Computed values

We ran r²SCAN with semicore states on a Ga atom (bonded to 4 O at 1.81 to 1.87 Å) (the 2nd highest in coupling of 4 such) in Ga-Zn-O in the amorphous phase (Ga:Zn at. ratio 2:1) (defect-free, quenched sample 6) (remark: such values missed their lab check; a learned potential made the glass) and found that its C_Q (e²qQ/h) of ⁷¹Ga is -14.9 MHz.
We ran ωB97M-V/C-PCM//B3LYP-D4 on the aqueous cleavage of the Si-O bond of Si-OH at a corner of the cube Si8O12, whose other corners bear H (a cluster model of SiO2) by HF2⁻ (3 further explicit waters, etchant at 1 mol/L, associative path) (remark: this method missed its lab check; the change with temperature is unreliable) and found that its per-bond log10 TST rate (rate in s⁻¹) for 1 M etchant at T = 80 °C is 1.3.
We ran r²SCAN+rVV10 on indium-doped HfO2 in the polar Pca2_1 phase, In on 6.25% of cation sites with compensating V_O on 1.56% of O sites ((111) film at -2% biaxial strain, one quasi-random Hf30In2O63 cell, uniform polarization reversal through the tetragonal structure) (remark: not checked against measurements; the tetragonal structure is distorted) and found that its ferroelectric switching energy barrier is 48.7 meV per formula unit, its relative energy of the reversed state (initial state = 0, dopants not redistributed) is 4.6 meV per formula unit, its c-axis spontaneous polarization, half the polarization change on switching is 53.1 μC cm⁻² and its projection of the spontaneous electric polarisation onto the film normal is 31.7 μC cm⁻².
When the etch step (*Si)(*SiH)SiCl2 + Cl(g) → (*SiH)SiCl3 + *Si• (Cl• breaking the Si-Si back bond; once the site has reacted with 1 HCl) on (110) surface of silicon with one H atop every top-layer Si atom (1.25 nm² cell) is calculated with r²SCAN+rVV10 (remark: other bonds change too), the new silicon–chlorine bond length in the product is 2.05 Å.
When N on O's site in HfZrO4 [Pc] (on the O site with 2 Hf + 2 Zr neighbours at a mean 2.19 Å, net spin 1 μB at charge 0 and 0 μB at charge -1, in a metastable form at charge 0) is calculated with DD-r²SCAN (remark: one charge is never the lowest (negative U)), the (0/−) defect level above the top of the valence band is 1.96 eV and the (0/−) defect level below the bottom of the conduction band is 4.37 eV.
When H abstraction from H2O* forming OH* and H* on Mo(110) functionalized with 2.3 acac per nm² (1.75 nm² cell, acac: acetylacetonate) is calculated with rev-vdW-DF2 (remark: not checked against measurements; the layer rearranges into a lower form than its reference; the layer has a lower arrangement that the search missed), the reaction energy for separately adsorbed reactants and products is -1.09 eV.
When an In atom (bonded to 5 O; 3.37 Å from the defect) at an O vacancy (charge 0; the missing O was bonded to 2 Ga and 1 Zn; nearest metals Ga at 1.3 Å, Zn at 1.9 Å, Ga at 2.7 Å, Zn at 2.8 Å and In at 3.4 Å) in amorphous oxide with a metal composition of In:Ga:Zn = 2:1:2 is calculated with r²SCAN (remark: such values missed their lab check, which had only other elements; a learned potential made the glass; includes a lasting rearrangement of the glass), the ¹¹⁵In quadrupolar coupling constant C_Q is -178 MHz and the electric field gradient asymmetry parameter is 0.28.
When Rh_Ru in tetragonal Al3Ru2 [#139] (rich limits set by the pure elements or spontaneous vacancies, ignoring other compounds) is calculated with RPBE on r²SCAN geometries (remark: not checked against measurements), the solution energy of Rh under Ru-rich conditions, relative to bulk Rh is -0.76 eV and the solution energy of Rh under Al-rich conditions, relative to bulk Rh is -2.45 eV.
We ran r²SCAN with half a core hole on an O atom (of a hydroxyl; neighbours Zn at 2.05 Å (which has 4 O), Ga at 2.08 Å (5 O), Zn at 2.15 Å (4 O); H at 0.978 Å; 0.98 Å from the defect) at interstitial H (charge +1; as a hydroxyl; nearest metals Zn at 2.4 Å, Ga at 2.4 Å, Zn at 2.4 Å, Ga at 2.6 Å and Zn at 3.0 Å) in amorphous Ga-Zn oxide (Ga:Zn = 1:1) (1 eV broadening, energy scale calibrated to ZnO's measured peak) (remark: not checked against measurements; a learned potential made the glass) and found that its O K-edge XANES peak height (absolute cross section, peak 1 of 2) is 1.60 Mb and its O K-edge XAS intensity at the top of peak 2 of 2 (as a cross section) is 0.41 Mb.
We ran GGA-PBEsol on the band of the antisymmetric N-C stretch of CH3 bonded to N (mixed with the rock of CH3 bonded to N; the lower in wavenumber of 2 such; one mode per cell) at the reacting site after the step O-Mo(NMe2)3* → O-MoH(NMe2)2* + MeN=CH2 (earlier: Mo(NMe2)4 binds at O-H and loses NMe2 as HNMe2) on (101) surface of α-cristobalite SiO2 with 4.9 Q³ silanols/nm² (1.6 nm² cell) (remark: the product may have lower forms) and found that its avg. bond length (stretching bonds) is 1.457 Å.
We ran r²SCAN on Li_Ga in β-Ga2O3 [#12] (charge 0, at a 4-fold site of Ga, Cs symmetry) and found that its average distance between the defect Li atom and 4 neighboring O atoms is 1.895 Å and its net integrated spin magnetization is 2 Bohr magnetons.
We ran RPBE on r²SCAN geometries on Li migration by the interstitial mechanism in NbB2 [P6/mmm] (remark: not checked against measurements) and found that its migration energy in the (001) plane is 0.42 eV, its activation energy for migration in three dimensions is 1.39 eV, its transition-state solution energy of Li, highest saddle, vs. elemental bulk Li is 6.54 eV, its ΔE (true interstitial − most stable form, on a host atom's site) is 0.13 eV and its Em for the direct interstitial mechanism, solute never residing on a host site is 0.30 eV.
When the (N_B + C_B) complex in hexagonal BN (at the measured lattice, charge 0, C1 symmetry, atom: the defect's N, with 2 N as neighbours) is calculated with r²SCAN, the on-site force constant along the stiffest axis (all other atoms fixed) is 31.8 eV/Å², the middle eigenvalue of the on-site force-constant matrix with all other atoms held fixed is 30.2 eV/Å² and the on-site force constant along the softest direction (all other atoms fixed) is 10.4 eV/Å².
We ran RPBE//r²SCAN+rVV10 on the reaction Sb(CH3)3(g) → Sb(CH3)2* + CH3* (dissociative adsorption; Sb(CH3)2 goes to the As atom and CH3 to the Ga atom) at two top atoms that face each other across a trough (bare Ga and bare As) on adsorbate-free GaAs(110) (1.35 nm² cell) (remark: r2SCAN+rVV10 missed its lab check on barriers; a higher saddle may lie on the way) and found that its activation barrier from the adsorbed state is 1.40 eV, its ETS relative to separated reactants is 1.27 eV and its backward reaction barrier is 0.95 eV.
When Cl adsorbed on clean Pd(100), coverage 13.2 nm⁻² (1.21 nm² cell) is calculated with r²SCAN+rVV10 (remark: a rebuilt layer, which a real surface needn't reach; from a provisional projection; its electronic state is in doubt; r2SCAN+rVV10's magnetism here may be an artefact), the pre-modification mean ICOHP of intact back bonds to Pd for lifted surface Pd coordinated by 4 added Cl is -1.06 eV and the mean ICOHP of unbroken backbonds to Pd after surface modification (lifted surface Pd bound to 4 of the added Cl atoms) is -0.50 eV.
We ran HSE on S on O's site in rutile SnO2 [P42/mnm] (charge +1, spin 1/2, about C2v symmetry, nucleus: Sn with 5 O at 1.96 to 2.10 Å and 1 S at 2.40 Å, 2.4 Å from the atom with the most spin, mean of 2 alike) (remark: this charge is never the stable one; the isotropic part lacks core polarization) and found that its A(¹¹⁹Sn) principal value (smallest in magnitude) is 122 MHz, its principal ¹¹⁹Sn hyperfine coupling constant of intermediate magnitude is 129 MHz and its principal ¹¹⁹Sn hyperfine coupling constant of largest magnitude is 142 MHz.
We ran r²SCAN ΔSCF on r²SCAN+rVV10 geometries on an O atom (in C11H10Co2O5; bonded to C; one of 5 alike) of the adsorbed product of the step CCTBA → CO* + C11H10Co2O5* (CCTBA dissociates at its Co-C bond) on bare α-Al2O3(0001) (coverage 0.73 per nm²) (remark: its lab check passed, but had no case like this; the product may have lower forms) and found that its initial-state component of the O 1s binding energy shift with respect to the substrate line is 3.19 eV.
We ran G0W0@ωB97X-D3(BJ)//ωB97X-D3(BJ) on gaseous WCl4(NH2) (name: amidotetrachlorotungsten) (remark: not checked against measurements) and found that its binding energy of occupied level 13 counted down from the HOMO, degenerate levels counted once is 14.1 eV, its binding energy of occupied level 14 counted down from the HOMO, degenerate levels counted once is 14.3 eV, its binding energy of occupied level 15 counted down from the HOMO, degenerate levels counted once is 14.7 eV, its binding energy of occupied level 16 counted down from the HOMO, degenerate levels counted once is 15.7 eV, its binding energy of occupied level 17 counted down from the HOMO, degenerate levels counted once is 18.1 eV and its binding energy of occupied level 18 counted down from the HOMO, degenerate levels counted once is 24.6 eV.
When the reaction Al(CH3CH(CH2)CH3)(dmap)* → Al(dmap)* + CH3CH(CH2)CH3* on Al-terminated Ni2Al3(10-11) (dmap: 1-dimethylamino-2-propoxide) is calculated with r²SCAN+rVV10//rev-vdW-DF2 (remark: the same calculation in rev-vdW-DF2 missed its lab check), the reaction barrier measured from the adsorbed reactant is 1.01 eV.
We ran a mean-field microkinetic model on optB88-vdW//rev-vdW-DF2 (worse than guessing on published processes) on a thermal ALD process for TiSi2 with a TiBr4 dose, then a SiH3N(CH3)2 dose, on Si/Ti-terminated C54-TiSi2(131) (cell axes a < b < c) (doses: 10 Pa for 2 s then 100 Pa for 10 s, with 5 s purges) (remark: this model missed its lab check; saturation is unsure, as dense layers rebuild the surface; no growth of TiSi2, with solid C favoured; that may be false, as this functional puts deposition too far uphill) and found that its net Si GPC at 200 °C is 0.00 atoms/nm², its net Ti GPC at 200 °C is 0.00 atoms/nm², its net Si GPC at 400 °C is 0.00 atoms/nm² and its net Ti GPC at 400 °C is 0.00 atoms/nm².
We ran r²SCAN+rVV10 on the ligand transfer F* + TiCl4 → Cl* + TiFCl3, which hands Cl to a top Y atom (originally bonded to 8 F) on (010) facet of YF3 (1.66 nm² cell) (remark: this method missed its lab check on barriers; a higher saddle may lie on the way; a lower path may exist; the saddle may be that of another motion) and found that its intrinsic activation energy (relative to the adsorbed reactant) is 0.64 eV, its transition state energy with respect to the separated reactants is -0.43 eV and its backward barrier from the adsorbed product state is 0.77 eV.
We ran r²SCAN+rVV10 on a neutral Te atom on Si's site in clean strained-Si (001) surface (2×1, −3.0% in-plane strain) (2.22 nm² cell) and found that its ⟨d(Te–host)⟩ for Te in atomic layer 2 is 2.62 Å, its mean Te–host bond length in the third atomic layer (between the dimer rows) is 2.64 Å, its mean Te–host bond distance at a fourth-layer site between the dimer rows is 2.63 Å, its average Te–host bond length for Te in the sixth atomic layer is 2.59 Å and its average Te–host bond length, ninth atomic layer is 2.60 Å.
When atomic I adsorbed on Ru(0001) precovered with 0.6 cymene per nm² (1.59 nm² cell, cymene: p-cymene) is calculated with rev-vdW-DF2 (remark: this method missed its lab check on clean surfaces), the energy of adsorption (negative = exothermic) is -3.59 eV.
We ran ωB97M-V/C-PCM//B3LYP-D4 on the aqueous reaction of water with the SiO2 model cluster Si(OH)2F-OSi(OH)3 that breaks the Si–O bond (6 further explicit waters, in pure water, associative path) (remark: this method missed its lab check; in ωB97M-V/SMD it lies below a neighboring minimum, so is no barrier from that side) and found that its Gibbs free energy of the second transition state (H transfer) relative to the separated reactants at 25 °C is 33.3 kJ mol⁻¹ and its Gibbs free energy of the fourth transition state (Si-O bond cleavage) relative to the separated reactants at 25 °C is 35.4 kJ mol⁻¹.
When Au_Al in AlN (charge -1, spin 1/2, about C3v symmetry, nucleus: Al with 4 N at 1.89 to 1.91 Å, 4.96 Å from the atom with the most spin) is calculated with PBEsol on HSE06 geometries (remark: the isotropic part lacks core polarization), the a_iso(²⁷Al) is 13.8 MHz and the ²⁷Al dipolar hyperfine coupling b (A∥ = a_iso + 2b) is 1.72 MHz.
When H interstitial in the interfacial region of HfO2 on In-terminated (001) InAs (4.7 Å into the amorphous HfO2 from interface 2, the lower cation-terminated (001) face of InAs against HfO2, bonded to 1 O at charge +1, bonded to 2 Hf at charge -1) is calculated with r²SCAN (remark: one site in one model; shallow levels aren't counted), the charge state stable throughout the band gap of InAs is 1 e.
We ran r²SCAN on β-Ga2O3 (C2/m) with substitutional As_Ga at a concentration of 1.6×10²¹ cm⁻³ (4.17% of Ga sites) (periodic array of neutral dopants, site beside 6 O, at the undoped r2SCAN lattice, site symmetry m, no spin-orbit coupling) (remark: not checked against measurements; another form is close in energy, and other methods may prefer it) and found that its calculated mean position of the As s gap level above E_VBM is 1.69 eV, its calculated minimum energy of the As s in-gap band above the VBM is 1.49 eV, its calculated E_top − E_VBM of the As s in-gap band is 1.79 eV, its occupation fraction of the As s-derived gap state is 100 % and its fraction of the As s level in the band gap residing on As is 28 %.
When vanadium substituting for Ti in hexagonal AlTi2N [#194] is calculated with PBEsol on r²SCAN geometries (remark: not checked against measurements), the solution energy of V relative to bulk V and bulk Ti is 0.81 eV.
We ran GGA-PBEsol on In 4-atom cluster supported on TiN(111) with a complete NH layer occupying the next layer of N sites (lowest form found, unreacted with the surface) (remark: the same calculation in r2SCAN+rVV10 missed its lab check; an idealized termination) and found that its −E_form per atom of the adsorbed cluster, relative to isolated adatoms (positive = stable) is -0.21 eV, its binding energy of one atom to the rest of the adsorbed cluster, relative to an isolated adatom (positive if bound) is -0.26 eV, its binding energy per atom relative to free atoms (positive = bound) is 1.89 eV and its energy to split into supported clusters of 2 and 2 atoms is -0.40 eV.
We ran HSE on Cl on C's site next to interstitial F in 4H-SiC [P63mc] (4H polytype, charge +1, spin 1/2, on the hexagonal site of C, about C1 symmetry, nucleus: Si with 4 C at 1.88 to 1.90 Å and 1 Si at 2.63 Å, 2.63 Å from the atom with the most spin) (remark: rough, as it's sensitive to the k-mesh; the isotropic part lacks core polarization) and found that its ²⁹Si principal hyperfine coupling constant (smallest in magnitude) is -33.5 MHz, its intermediate-magnitude principal value of the ²⁹Si hyperfine tensor is -33.8 MHz and its largest-magnitude principal component of A(²⁹Si) is -37.6 MHz.
When missing N atom near the interface of a Si2N2O film on Si(001) (3.3 Å into the amorphous Si2N2O from interface 1, at a site bonded to 3 Si) is calculated with TASK (remark: one site in one model; the same calculation in HSE06 missed its lab check), the Fermi energy relative to the Si VBM at which charge states +1 and 0 are equally stable is 0.01 eV and the Fermi energy relative to the Si VBM at which charge states 0 and -1 are equally stable is 0.96 eV.
We ran r²SCAN+rVV10 on a single Ni adatom at a type-A step edge (square microfacet) of Ag(111) (remark: this method missed its lab check on barriers; functionals disagree on its spin) and found that its Ed on the upper terrace (hop mechanism) is 0.078 eV, its hopping activation energy along the base of the step is 0.417 eV, its hopping barrier for interlayer transport down the step, measured from the upper-edge site is 0.476 eV, its ES barrier for descent by hopping, E_saddle(step) − E_saddle(terrace) is 0.411 eV, its energy barrier for an adatom at the upper step edge to descend by exchange with a step-edge atom is 0.205 eV and its Ehrlich–Schwoebel barrier for exchange (step-descent saddle energy minus terrace saddle energy) is 0.140 eV.